Simulation summary

| Formula | Space group | Case | Method | Remark | Result |
|---|---|---|---|---|---|
| IrB3 | P-6m2 | (11-20) surface, 5.8 Å film | HSE | doubtful | density of states within about 0.2 eV of the Fermi level 0.247 states/eV per atom |
| UAl3 | Pm-3m | (111) surface, 4.9 Å film | r²SCAN | not the ground state | net moment 0.75 μB/atom |
| Fe₃Ir | Fm3̄m | neutral Ir vacancy, 32-atom cell | GGA-PBEsol | - | density of states within about 0.4 eV of the Fermi level 0.915 states/eV per atom; spin polarisation near the Fermi level 2.05 %; net spin moment of the cell 67.51 μB; largest spin moment on one atom 2.756 μB |
| Sc₂Si₃Ge₃ | C2/m | - | BEEF-vdW | - | density of states within about 0.4 eV of the Fermi level 0.359 states/eV per atom |
| In₄Ga₂PAs₅ | Pmm2 | neutral As vacancy (site 5 of 5), 24-atom cell | DFT-LDA | - | calculated gap between filled and empty levels 0.000 eV |
| LiSeAsS | Cm | Ge substitutional on As, 1 in 8 | GGA-PBEsol | doubtful: the cell's symmetry or starting geometry may have kept it from a lower structure | mean distance from the doped site to its nearest neighbour 2.224 Å |
| Fe₄Pt | I4/m | Zn substitutional on Pt, 1 in 5 | BEEF-vdW | doubtful: it includes the strain energy of another functional's geometry | substitution energy 0.47 eV |
| MgNi₂As | Cmcm | (010) face, 14.4 Å film | r²SCAN | - | surface energy 1.24 J/m2 |
| HfZrTa₂Te₈ | P3̄m1 | neutral native Te interstitial, 36-atom cell | r2SCAN+rVV10 | doubtful: the cells may differ in a second way, such as a distortion that only some of them made, so their differences needn't come from the stated change | density of states within about 0.4 eV of the Fermi level 0.386 states/eV per atom |
| BaGaSnSb₃ | P2₁/m | - | GGA-PBEsol | - | volume 31.6 Å³/atom |
| Hf₅C₃Sn₂ | P1̄ | neutral Sn-on-Hf antisite (site 2 of 3), 30-atom cell, from the pure elements | r²SCAN | - | defect formation energy 4.71 eV |
| In₂Au₄BiSb | Amm2 | - | HSE | doubtful: it includes the strain energy of another functional's geometry | energy of formation -0.10 eV/atom |